Calculated properties

According to BEEF-vdW, tetragonal Pu4LuCo3 [I4/mcm] (remark: doubtful) has an average DOS within approximately ±0.4 eV of the Fermi level of 2.618 states/eV per atom, an electron spin polarization in an energy window around EF of 78.50 % and a maximum local spin moment of 5.443 Bohr magnetons. According to HSE, hexagonal Al2LiAgO4 [P-6m2] has a theoretical direct gap Eg,dir of 4.507 eV. According to HSE, tetragonal WOs2Ni [P4/mmm] has an average DOS within approximately ±0.2 eV of the Fermi level of 0.294 states/eV per atom and an average band velocity magnitude at EF of 8.588 10⁵ m/s. According to vdW-DF2, CrPt5 [P4/mmm] (+1% biaxial strain in the (001) plane, other dimensions held) has an average DOS within approximately ±0.2 eV of the Fermi level of 1.614 states/eV per atom and an electron spin polarization in an energy window around EF of 20.76 %. According to GGA-PBEsol, tetragonal Hf2Sn [I4/mmm] has an average band velocity magnitude at EF of 3.368 10⁵ m/s, a G_VRH of 48.60 GPa, a Hill-averaged Young's modulus of 128.6 GPa, an elastic modulus C11 of 152.3 GPa, an elastic modulus C12 of 131.6 GPa and an elastic modulus C13 of 83.02 GPa. At the RPA@r2SCAN level, monoclinic HfPoSe4 [P2/m] shows an E_form of -0.77 eV atom⁻¹. At the HSE level, Ti5ZnTl2 [I4/mmm] shows an average DOS within approximately ±0.2 eV of the Fermi level of 0.594 states/eV per atom. At the r²SCAN level, hexagonal YRh3B2 [P6/mmm] shows a compression modulus of 224 GPa.